compound	case	functional	remark	result
SiF$_{3}$-NHSiH$_{3}$ + HF reaction in water (Si–N bond breaking, silicon nitride cluster model)	associative pathway, 4 additional explicit waters, etchant concentration 1 mol/L	ωB97M-V/SMD//B3LYP-D4	this method missed its lab check	ΔE(IM3, adduct) relative to separated reactants -133.3 kJ/mol; electronic energy of the fourth transition state relative to the separated reactants (Si-N breaks and H transfer) -76.6 kJ/mol; relative electronic energy of the product complex (separated reactants set to zero) -130.3 kJ/mol
aqueous-phase Si–N bond cleavage by H2O, aided by NH$_{3}$, in the SiO_xN_y model cluster Si(OSiH$_{3}$)(NH$_{2}$)$_{2}$-NHSiH$_{3}$	associative pathway, 3 additional explicit waters, etchant concentration 1 mol/L	ωB97M-V/SMD//B3LYP-D4	this method missed its lab check	ΔE(IM3, adduct) relative to separated reactants -82.4 kJ/mol; electronic energy of the fourth transition state (hydrogen transfer) relative to the isolated reactants -27.8 kJ/mol; electronic energy of INT4 (adduct) relative to the separated reactants -31.0 kJ/mol; ΔE$_{TS5}$ for H transfer vs. separated reactants -29.7 kJ/mol; ΔE$_{elec}$(separated reactants → adduct IM5) -46.3 kJ/mol; electronic energy of the sixth transition state relative to the separated reactants, Si-N breaks -39.7 kJ/mol